DFT results

## hexafluoroacetylacetone (enol) adsorbed on Si0.5Ge0.5(100), with OH on each dimer's Si and H on its Ge, on alternate sides of the row, coverage 0.82 per nm², intact
RPBE-D3//r2SCAN+rVV10 results
remark: not checked against measurements; one random arrangement of the alloy; at best metastable, as a reacted form is lower in r2SCAN+rVV10
ΔE_ads (negative means binding): -0.48 eV

## cubic HfN in No. 225, lithium interstitial defect (Li_i)
PBEsol on r2SCAN geometries results
remark: not checked against measurements
dissolution energy of Li, referenced to bulk Li: 4.59 eV

## wurtzite-type GaN with yttrium substituted on 8.33% of the cation sites, single-domain (0001) epitaxial film, +1% biaxial strain, alloy modeled by one Ga44Y4N48 SQS
PBEsol results
remark: the same calculation in r2SCAN+rVV10 missed its lab check
piezoelectric charge constant d33,f of a clamped film, perpendicular to the film plane: 4.24 pm/V

## Mn5Si3-type Ti5Si3, DFT-r2SCAN optimised crystal structure
PBEsol + Boltzmann transport with a constant mean free path results
remark: the same calculation in r2SCAN missed its lab check
ordinary Hall effect (OHE) coefficient in a weak a-axis magnetic field at 295 K (negative for electrons): 0.096 ×10⁻¹⁰ m³/C
ordinary Hall coefficient R0 in the low-field limit (T = 295 K, H ∥ c, negative for electrons): 1.35 ×10⁻¹⁰ m³/C
direction-averaged ordinary low-field Hall coefficient RH at 295 K (negative for electrons): 0.515 ×10⁻¹⁰ m³/C

## cubic Au in No. 225, free-standing (111) slab, 0.24 nm thick,, 1 ML, T = 300 K, I ∥ [1-21]
PBEsol + non-self-consistent spin-orbit coupling on rescaled r2SCAN geometries results
remark: not checked against measurements
Sharvin conductance per width GSh/W at a Fermi-level offset of -0.2 eV: 2.73 G₀/nm
Sharvin conductance per width GSh/W at a Fermi-level offset of -0.1 eV: 2.85 G₀/nm
Sharvin conductance per width GSh/W at a Fermi-level offset of +0.1 eV: 2.92 G₀/nm
Sharvin conductance per width GSh/W at a Fermi-level offset of +0.2 eV: 2.96 G₀/nm

## ThCr2Si2-type BaRh2As2 in I4/mmm, r2SCAN structure
r2SCAN+SOC + Boltzmann transport with a constant mean free path results
remark: the same calculation in r2SCAN missed its lab check; the mean Hall coefficient's sign depends on the scattering that is assumed
ordinary Hall effect (OHE) coefficient in a weak a-axis magnetic field at 295 K (negative for electrons): -0.451 ×10⁻¹⁰ m³/C
ordinary Hall coefficient R0 in the low-field limit (T = 295 K, H ∥ c, negative for electrons): -0.884 ×10⁻¹⁰ m³/C
direction-averaged ordinary low-field Hall coefficient RH at 295 K (negative for electrons): -0.596 ×10⁻¹⁰ m³/C

## AlN in No. 186, ordered substitutional alloy with P occupying 1/8 of the N sites, WZ structure, P3m1 Al8N7P cell, charge state q = 0, (10-10)[-12-10] shear loading, other σij = 0
r2SCAN results
remark: not checked against measurements; earlier instabilities weren't tested
ideal shear strength τ_max (first peak of true stress vs. strain): 13.9 GPa
shear strain (engineering) at peak stress: 17.5 %
change in ideal shear strength relative to the pure host: -30.0 %

## one Li atom on free-standing monolayer 1H-MoSe2 with two Se vacancies, one in each face and as close as they can be
rev-vdW-DF2 on r2SCAN+rVV10 geometries results
remark: not checked against measurements
through-sheet diffusion barrier from where the atom lands: 3.98 eV

## anatase TiO2:Y,Cl (1 Y replacing Ti, 1 Cl replacing O, 8-formula-unit cell), lowest in energy of the arrangements tried, cell shape and volume relaxed, space group P1
PBEsol results
remark: not checked against measurements; functionals give different space groups
lowest Γ-point optical phonon frequency (24-atom cell, no LO-TO splitting): 36 cm-1
highest Γ-point optical phonon frequency (24-atom cell, without LO-TO splitting): 788 cm-1

## w-CuI with a 180° domain wall on (11-20), armchair IDB
PBEsol results
remark: not checked against measurements; a lower form on the path isn't counted
domain wall formation energy (DWE): 19.7 mJ/m²
domain-wall motion barrier per unit wall area: 66.1 mJ/m²

## 180° domain wall on (110) in polar orthorhombic (Pca21) Hf0.5Zr0.5O2, with the tetragonal pattern kept and the polar layers shifted by half a cell, cations ordered in planes that alternate along c
LDA on r2SCAN+rVV10 geometries results
remark: not checked against measurements
domain wall formation energy (DWE): 410.7 mJ/m²
domain-wall migration barrier for a one-step shift of the whole wall, with O staying in its cation tetrahedron: 35.2 mJ/m²

## interstitial O in a non-crystalline In-Ga-Zn mixed oxide (In:Ga:Zn = 1:3:6 by moles of metal), at a site where it rests at charge 0 as a peroxide ion, with O bonded to Ga at 1.94 Å, Ga at 1.97 Å, Zn at 2.35 Å, and O bonded to Zn at 2.06 Å, Zn at 2.32 Å, Zn at 2.49 Å
DD-PBE0 results
remark: a learned potential made the glass; not checked against measurements, and a related check on crystals missed; a single hole may be bound too weakly; one site in one model; a lower form of another sort isn't counted
(0/−1) defect level below the bottom of the conduction band: 1.44 eV
(−1/−2) defect level below the bottom of the conduction band: 2.30 eV
(0/−1) defect level above the top of the valence band: 1.99 eV
(−1/−2) defect level above the top of the valence band: 1.13 eV